Compound	Space group	Theory	Remark	Result
NaWO3	Pm-3m	r²SCAN+DMFT at 600 K, paramagnetic, with an assumed rate for phonons	with mostly assumed scattering	resistivity at 600 K by DMFT 31 μΩ cm; Seebeck coefficient at 600 K by DMFT -5.6 μV/K
Al6Fe6Hf	Immm, no. 71	r²SCAN+DMFT at 600 K with a fixed double counting, paramagnetic, with an assumed rate for phonons	-	resistivity at 600 K by DMFT 134 μΩ cm; paramagnet's Seebeck coefficient at 600 K by DMFT 0.0 μV/K